First-principles data

| Crystal | Symmetry | System | experiment | Functional | Result |
|---|---|---|---|---|---|
| K2NaSbO4 | P2/c | - | - | DFT (r2SCAN) | density 4.03 g cm⁻³; formation energy ΔEcp relative to the most competing phases 23 meV per atom; cohesive energy 3.83 eV atom⁻¹ |
| As3 Ni2 Rh1 Y3 | #63 | - | - | DFT (r2SCAN) | density 7.04 g cm⁻³; formation energy ΔEcp relative to the most competing phases 43 meV per atom; cohesive energy 5.16 eV atom⁻¹; DOS(EF) 0.26 per eV per atom |
| B2 C5 V2 W4 | #187 | - | - | DFT (r2SCAN) | density 12.29 g cm⁻³; formation energy ΔEcp relative to the most competing phases 61 meV per atom; cohesive energy 7.38 eV atom⁻¹; DOS(EF) 0.33 per eV per atom |
| AgAu3Sc4O8 | P63/mmc | - | - | DFT (r2SCAN) | density 7.58 g cm⁻³; formation energy ΔEcp relative to the most competing phases 10 meV per atom; cohesive energy 5.69 eV atom⁻¹ |
| Cl6 Ru1 Zn2 | #12 | - | - | r²SCAN+rVV10 | density 3.99 g cm⁻³; formation energy ΔEcp relative to the most competing phases 30 meV per atom; cohesive energy 3.13 eV atom⁻¹ |
| Mg2 N2 Zr1 | #164 | - | - | r²SCAN+rVV10 | density 4.10 g cm⁻³; formation energy ΔEcp relative to the most competing phases 97 meV per atom; cohesive energy 5.08 eV atom⁻¹; DOS(EF) 0.24 per eV per atom |
| ordered Hf0.5Zr0.5Ni3 | #225 | - | - | DFT-PBEsol | density 10.28 g cm⁻³; formation energy ΔEcp relative to the most competing phases 39 meV per atom; DOS(EF) 0.34 per eV per atom |
| K1 Nb2 O5 | #65 | - | - | DFT (r2SCAN) | density 5.07 g cm⁻³; formation energy ΔEcp relative to the most competing phases 27 meV per atom; cohesive energy 6.25 eV atom⁻¹; DOS(EF) 0.20 per eV per atom |
| Ag15CuNbP15N32 | P1 | - | - | r²SCANh | density 6.26 g cm⁻³; formation energy ΔEcp relative to the most competing phases 122 meV per atom |
| As1 Ni1 Zn1 | #215 | - | - | DFT (r2SCAN) | density 7.66 g cm⁻³; formation energy ΔEcp relative to the most competing phases 16 meV per atom; cohesive energy 3.25 eV atom⁻¹; DOS(EF) 0.40 per eV per atom |
| Cu1 In1 | #62 | - | - | DFT (r2SCAN) | density 8.37 g cm⁻³; formation energy ΔEcp relative to the most competing phases 94 meV per atom; cohesive energy 3.11 eV atom⁻¹; DOS(EF) 0.27 per eV per atom |
| Ga1 Si1 Te1 | #166 | - | - | r²SCAN+rVV10 | density 4.69 g cm⁻³; formation energy ΔEcp relative to the most competing phases 25 meV per atom; cohesive energy 3.70 eV atom⁻¹ |
| Co2ZrGe | Pnma | - | - | DFT (r2SCAN) | density 8.11 g cm⁻³; formation energy ΔEcp relative to the most competing phases 162 meV per atom; cohesive energy 5.09 eV atom⁻¹; DOS(EF) 0.35 per eV per atom |
| Br2 Mn4 Se3 | #164 | - | - | r²SCAN+rVV10 | density 4.72 g cm⁻³; formation energy ΔEcp relative to the most competing phases 168 meV per atom; cohesive energy 3.63 eV atom⁻¹ |
| Ag1 S4 Y1 | #125 | - | - | rev-vdW-DF2 | density 4.62 g cm⁻³; formation energy ΔEcp relative to the most competing phases 81 meV per atom |
| Cu1 O5 Si2 | #12 | - | - | r²SCAN+U+rVV10 | density 2.88 g cm⁻³; formation energy ΔEcp relative to the most competing phases 67 meV per atom |
| As1 Ca1 Cs1 | #129 | - | - | DFT (r2SCAN) | density 3.70 g cm⁻³; cohesive energy 2.94 eV atom⁻¹ |
| ordered Mg0.5Cd0.5Te | #115 | - | - | r²SCAN+rVV10 | density 4.79 g cm⁻³; formation energy ΔEcp relative to the most competing phases 3 meV per atom; cohesive energy 2.81 eV atom⁻¹ |
| O4 Sc1 V1 | #12 | - | O4 Sc1 V1 (I41/amd): density = 3600 kg/m³, or 3.6 g/cm³ | r²SCAN+rVV10 | density 3.37 g cm⁻³; formation energy ΔEcp relative to the most competing phases 34 meV per atom; cohesive energy 6.56 eV atom⁻¹ |
| NaWS3 | P-1 | - | - | r²SCAN+rVV10 | density 4.47 g cm⁻³; formation energy ΔEcp relative to the most competing phases 103 meV per atom; cohesive energy 4.60 eV atom⁻¹ |
| Al2 Ge1 Mg1 O6 | #146 | - | - | DFT (r2SCAN) | density 4.55 g cm⁻³; formation energy ΔEcp relative to the most competing phases 35 meV per atom; cohesive energy 5.78 eV atom⁻¹ |
| Bi2 Hg1 O4 | #12 | - | - | r²SCAN+rVV10 | density 9.88 g cm⁻³; formation energy ΔEcp relative to the most competing phases 12 meV per atom; cohesive energy 3.54 eV atom⁻¹ |
| Li1 Nb1 O2 | #187 | - | - | DFT (r2SCAN) | density 5.69 g cm⁻³; formation energy ΔEcp relative to the most competing phases 29 meV per atom; cohesive energy 6.00 eV atom⁻¹ |
| YScCu5Be2Al3 | C2 | - | - | DFT (r2SCAN) | density 5.33 g cm⁻³; formation energy ΔEcp relative to the most competing phases 32 meV per atom; cohesive energy 4.19 eV atom⁻¹; DOS(EF) 0.37 per eV per atom |
| I2 Ir1 La2 | #38 | NSP calculation | - | DFT (r2SCAN) | density 5.92 g cm⁻³; cohesive energy 4.74 eV atom⁻¹; DOS(EF) 0.488 per eV per atom |
| Be1 Cu12 Hg5 In12 S30 | #1 | - | - | r²SCANh | density 5.26 g cm⁻³; formation energy ΔEcp relative to the most competing phases 19 meV per atom |
| Pt14Te25 | P3 | - | - | r²SCAN+rVV10 | density 10.38 g cm⁻³; formation energy ΔEcp relative to the most competing phases 26 meV per atom; cohesive energy 4.20 eV atom⁻¹; DOS(EF) 0.30 per eV per atom |
| Al3 Br2 Li2 Na1 Sb2 Te2 | #115 | - | - | r²SCAN+rVV10 | density 3.67 g cm⁻³; formation energy ΔEcp relative to the most competing phases 39 meV per atom; cohesive energy 3.34 eV atom⁻¹ |
| Pd2 Th1 | #139 | - | - | DFT (r2SCAN) | density 11.76 g cm⁻³; formation energy ΔEcp relative to the most competing phases -8 meV per atom; cohesive energy 5.63 eV atom⁻¹; DOS(EF) 0.37 per eV per atom |
| Cd2 Mg1 Se2 Te1 | #36 | - | - | r²SCAN+rVV10 | density 4.98 g cm⁻³; formation energy ΔEcp relative to the most competing phases 49 meV per atom; cohesive energy 2.91 eV atom⁻¹ |
| Au3 Ca2 Y1 | #65 | - | - | DFT (r2SCAN) | density 9.03 g cm⁻³; formation energy ΔEcp relative to the most competing phases 29 meV per atom; cohesive energy 3.95 eV atom⁻¹; DOS(EF) 0.58 per eV per atom |
| Cs1 Nb4 O10 | #8 | - | - | DFT (r2SCAN) | density 4.10 g cm⁻³; formation energy ΔEcp relative to the most competing phases 60 meV per atom; cohesive energy 6.44 eV atom⁻¹; DOS(EF) 0.17 per eV per atom |